DFT results

compound	method	binding energy [meV/Å²]	spacing [Å]	interface dipole [eV]
2D heterostructure Mo$_x$W$_{1-x}$Se$_2$ (x = 0.25)/PtTeSe	r²SCAN+rVV10	16.09	3.444	-0.109